In replacing Ga in GaRu3Ti2 (P-3m1) (substituted fraction x = 1/6) was studied in TM (remark: doubtful: it includes the strain energy of another functional's geometry), where its energy of substitution equals 1.1 eV.
Within DFT (LDA), As replacing S (site 1 of 2) in AgAuS4 (P2/c) (substituted fraction x = 1/16) (remark: doubtful: it includes the strain energy of another functional's geometry) is found to have an energy of substitution of 0.7 eV.
Fe replacing Mg (4-fold site) in Mo3Mg2O8 (P6_3mc) (substituted fraction x = 1/4) was studied in r2SCAN+rVV10 (remark: doubtful: it includes the strain energy of another functional's geometry), where its energy of substitution equals 3.3 eV.
Cr replacing Mo (next to 3 S and 3 Se) in MoTaS3Se (P1) (substituted fraction x = 1/4) was studied in hybrid DFT (HSE06) (remark: doubtful: it includes the strain energy of another functional's geometry), where its energy of substitution equals 0.6 eV.
B replacing S in NbS (niobium(II) sulfide) (P3m1) (substituted fraction x = 1/18) was studied in GAM (remark: doubtful: it includes the strain energy of another functional's geometry), where its energy of substitution equals -0.3 eV.
Within DFT-PBEsol, P substituting for O (site 1 of 5) in Ba2TiSnO6 (Pmm2) (1 in 24) is found to have an energy of substitution of 7.3 eV.
Within r2SCAN+D3(BJ)-ATM, N replacing O in Cs2TeO2F4 (C2/m) (substituted fraction x = 1/8) is found to have an energy of substitution of 4.8 eV.
Pb replacing Sn in SnHgCu2Te4 (I-42m) (substituted fraction x = 1/4) was studied in r2SCAN+rVV10, where its energy of substitution equals 0.3 eV.
Cl replacing S (next to 3 In and 1 Mg) in In4MnMgS8 (R3m) (substituted fraction x = 1/16) was studied in SCAN+rVV10 (remark: not the ground state; doubtful: it includes the strain energy of another functional's geometry), where its energy of substitution equals 0.1 eV.
Cu replacing Ag (next to 6 Ag and 6 Pt) in Ag3Pt2 (R-3m) (substituted fraction x = 1/21) was studied in rev-vdW-DF2 (remark: doubtful: it includes the strain energy of another functional's geometry), where its energy of substitution equals -0.1 eV.
Within hybrid DFT (HSE06), C substituting for B (4-fold site) in KB3H8 (P21/m) (1 in 12) is found to have an energy of substitution of 1.2 eV.
Within r2SCAN+rVV10, As replacing Te in Ga2S2Te (I4_1md) (substituted fraction x = 1/6) is found to have an energy of substitution of 1.3 eV.
Pb replacing Cd in Cd2GeAs4 (Pnma) (substituted fraction x = 1/8) was studied in PET-OMat-S (machine-learned potential), where its energy of substitution equals 0.6 eV.
Sn replacing N in Ag3NO3Se (R3c) (substituted fraction x = 1/4) was studied in DFT (LDA) (remark: doubtful: it includes the strain energy of another functional's geometry), where its energy of substitution equals -0.2 eV.
Within N12, Pb replacing Hf in Nb5HfC3N3 (P3m1) (substituted fraction x = 1/4) (remark: doubtful: it includes the strain energy of another functional's geometry) is found to have an energy of substitution of 8.2 eV.
N substituting for O (site 1 of 3) in SnGa2O4 (Ama2) (1 in 24) was studied in DFT (r2SCAN), where its energy of substitution equals 4.4 eV.
Within mBEEF, Co replacing Ni in delta-Ni2Al3 (substituted fraction x = 1/18) (remark: doubtful: it includes the strain energy of another functional's geometry) is found to have an energy of substitution of 0.4 eV.
Ba replacing Y (15-fold site) in Y5Si3 (P6_3/mcm) (substituted fraction x = 1/20) was studied in PET-OMAD-S (machine-learned potential), where its energy of substitution equals 1.7 eV.
Ga replacing Al in AlTi7 (Fm-3m) (substituted fraction x = 1/4) was studied in hybrid DFT (HSE06) (remark: doubtful: it includes the strain energy of another functional's geometry), where its energy of substitution equals -0.1 eV.
Within r2SCAN+rVV10, Bi replacing Sn (site 2 of 3) in Sn6Nb6Ca (P6/mmm) (substituted fraction x = 1/18) is found to have an energy of substitution of 0.3 eV.
Within DFT-PBEsol, P replacing Te in In3SbTe2 (indium antimony telluride) (P-3m1) (substituted fraction x = 1/8) is found to have an energy of substitution of 0.8 eV.
Within hybrid DFT (HSE06), Te replacing Se in Na2H4NiSe2O10 (P-1) (substituted fraction x = 1/4) (remark: doubtful: two programs disagree under PBEsol) is found to have an energy of substitution of 0.1 eV.
Fe replacing Cu in L12 Cu3Au (Pm-3m) (substituted fraction x = 1/24) was studied in MACE-MPA-0 (machine-learned potential), where its energy of substitution equals 0.7 eV.
W replacing Al in AlTi2C MAX phase (P6_3/mmc) (substituted fraction x = 1/8) was studied in r2SCAN+D3(BJ)-ATM, where its energy of substitution equals 2.5 eV.
Re substituting for Sn in kesterite Cu2ZnSnSe4 (I-4) (1 in 5) was studied in r2SCAN+D3(BJ)-ATM, where its energy of substitution equals 2.4 eV.
Within DFT (r2SCAN), W replacing Mo in MoZrHfN3 (P6_3mc) (substituted fraction x = 1/8) is found to have an energy of substitution of 0.2 eV.
Within hybrid DFT (HSE06), Sb replacing Si in NiSiP2 (P3m1) (substituted fraction x = 1/9) is found to have an energy of substitution of 1.4 eV.
Within DFT (r2SCAN), Mg replacing Al (next to 4 N) in Al3N2As (P6_3mc) (substituted fraction x = 1/24) is found to have an energy of substitution of -1.0 eV.
Within DFT (r2SCAN), In replacing Ga in Ga2Ti6P (P-62m) (substituted fraction x = 1/6) is found to have an energy of substitution of 1.1 eV.
Zn replacing Al in Al3Cu2Y (P6/mmm) (substituted fraction x = 1/18) was studied in hybrid DFT (HSE06), where its energy of substitution equals 0.0 eV.
Within DFT-PBEsol, H replacing O (site 2 of 5) in SiO2 (silicon(IV) oxide) (Cmc2_1) (substituted fraction x = 1/16) is found to have an energy of substitution of 6.6 eV.
Within DFT-PBEsol, Se replacing Te (4-fold site) in InAuTe2 (P2_1) (substituted fraction x = 1/16) is found to have an energy of substitution of -0.1 eV.